First-principles data

Compound & Space group & Case & Functional & Remark & Result \\
\hline
β-Si3N4(0001) with 6.0 OH and 6.0 NH per nm² & - & one impact of a neutral 50 eV Ar atom, incident along the normal, on a line that passes 1.51 Å from H 1.1 Å above the top and 0.44 Å from H 0.5 Å above the top, slab at 0 K, depths below the host's highest atom, negative above it & r2SCAN molecular dynamics & one trajectory, not a mean & depth of the projectile (at 0.8 fs) -3.66 Å; depth of the projectile (at 5 fs) -3.01 Å; depth of the projectile (at 9.2 fs) -2.36 Å; depth of the projectile (at 13.4 fs) -1.73 Å; depth of the projectile (at 18.4 fs) -1.07 Å; depth of the projectile (at 24.9 fs) -0.47 Å \\
interstitial F near the interface of amorphous HfO2 on amorphous In3GaZn2O8 & - & 0.6 Å into the amorphous HfO2 from interface 2, bonded to 1 Hf at charge +1, bonded to 2 Hf at charge -1 & HSE06 & one site in one model & net spin moment (charge state -1) 0.00 μB; length of the F atom's shortest bond, to Hf (charge state -1) 2.067 Å; intrinsic atomic orbital (IAO) charge of the F atom (charge state -1) -0.53 e \\
AlAs & F-43m & recoiling As atom, bonded to 4 Al, 144-atom cell at 0 K, kicked along [-0.2 -1 -0.57], 29° from pointing at a bonded neighbour, on a line that passes 1.2 Å from the Al atom 2.1 Å ahead, one trajectory after a recoil of 29.7 eV & HSE06 on r2SCAN geometries & not checked against measurements & potential energy over the perfect crystal's (at the trajectory's highest frame) 24.33 eV \\
the reaction cyclo[CCH(O)CH2CH2CHCHCH2CH2]* + O* → cyclo[CCH(O)CH2CH2CCHCH2CH2]* + OH* on Ir(100) & - & - & harmonic transition-state theory on r2SCAN+rVV10//rev-vdW-DF2 & the same calculation in rev-vdW-DF2 missed its lab check on barriers & log10 of the forward rate constant in s⁻¹ (200 °C, per site at unit coverages) 0.9; log10 of the forward rate constant in s⁻¹ (300 °C, per site at unit coverages) 3.1; log10 of the forward rate constant in s⁻¹ (400 °C, per site at unit coverages) 4.6; log10 of the backward rate constant in s⁻¹ (300 °C, per site at unit coverages) -2.5 \\
second saddle point along the reaction coordinate for Hf–O cleavage by H2PO4⁻ in water (HfO2 modeled as a Hf(OH)3-OHf(OH)3 cluster) & - & 3 further explicit waters, etchant at 1 mol/L, a path on which the metal first binds the new group; at this point: Hf-O breaks and H transfer & B3LYP-D4/C-PCM & - & Hf-O distance (bond to the leaving group) 2.773 Å; magnitude of the imaginary frequency 145 cm-1 \\
bare C54-TiSi2(001) & - & surface Ti atom (bonded to 7 Si, and to O and C of the adsorbate; level with the adsorbate-free surface's top heavy atom; one of 2 alike) beside intact adsorbed dicobalt hexacarbonyl tert-butylacetylene, coverage 0.64 per nm² & r2SCAN on r2SCAN+rVV10 geometries & the thin slab distorts; the surface is metastable, as it has a lower form; partly dissociated, with a bond stretched by over 18% & Bader charge of Ti (ground state) 1.43 e; Bader charge of Ti (with the core hole, counting its charge) 1.02 e; range of the initial-state Ti 2p3/2 shifts over the like atoms (highest less lowest) 0.11 eV \\
antipolar Pbca-HfO2 with 12.5% of the host cations replaced by scandium and 3.12% of the oxygen sites left vacant to compensate & - & epitaxial constraint: polar phase (111), biaxial strain 0%, orientation of lowest energy for this phase, 1 SQS, Hf28Sc4O62 & r2SCAN & not checked against measurements & shortest edge of the pseudocubic cell 5.038 Å; middle edge of the pseudocubic cell 5.067 Å; longest edge of the pseudocubic cell 5.217 Å \\
α-quartz SiO2(0001) with a surface F density of 9.7 nm⁻² & - & etch step (*O)2SiF2 + H(g) → (*O)SiHF2 + *O• (H• breaking the Si-O back bond, from the Si side), computational cell spanning 1.44 nm² in the surface plane & r2SCAN+rVV10 & - & change in the cell's outward dipole (at the transition state, from the surface before the step) -0.06 e Å; change in the cell's outward dipole (with the products adsorbed, from the surface before the step) 0.17 e Å \\
an O vacancy with added H near the interface of orthorhombic Hf0.5Zr0.5O2(100) on amorphous SiO2 & - & 0.7 Å into the orthorhombic Hf0.5Zr0.5O2 from interface 1 & HISS & one site in one model; the defect moves or rebonds away from this site; the passivant doesn't stay bonded at the defect; includes a wider rearrangement of the stack; its depth differs with its charge; not checked against measurements & passivation reaction energy (negative if exothermic) exchanging atoms with H2 molecules (Fermi level at mid-gap of orthorhombic Hf0.5Zr0.5O2) -0.81 eV \\
amorphous In-Ga-Zn-O (In:Ga:Zn = 2:1:3) & - & O atom (bonded to 1 In and 4 Zn; to 1 In and 3 Zn without the defect; 3.33 Å from the defect) at interstitial H (charge -1; as a hydroxyl; nearest metals In at 2.3 Å, In at 2.5 Å, Zn at 2.5 Å, Zn at 2.6 Å and Zn at 2.7 Å) & HSE06 on r2SCAN geometries & such values missed their lab check; a learned potential made the glass; metals trap two of the electrons, and in HSE06 such forms are almost never as stable as charge +1 & quadrupole coupling C_Q of ¹⁷O -2.07 MHz \\
Cu at the coherent Ir(111)/Ru(0001) interface & - & 0.77 nm² of interface per solute atom, supercell with 1:1 surface cells, rotation angle 0°, in-plane strains in Ru of 0.5% and 0.5% & r2SCAN & not checked against measurements; an idealized interface, with no sites tried inside the Ru; the conductor would break within itself first & free-surface segregation energy from a substitutional site in bulk Ir (negative if bound) (solute on the Ir fracture surface) -0.34 eV \\
amorphous Ga-Zn-O with Ga:Zn = 2:1 & - & Zn atom (bonded to 4 O; 3.48 Å from the defect) at an O vacancy holding one H (charge +1; as H on metal; the missing O was bonded to 2 Ga and 1 Zn; nearest metals Ga at 1.6 Å, Zn at 1.9 Å, Ga at 2.1 Å, Zn at 3.4 Å and Zn at 3.7 Å) & r2SCAN & such values missed their lab check; a learned potential made the glass & quadrupole coupling C_Q of ⁶⁷Zn 36.0 MHz; field-gradient asymmetry η 0.62 \\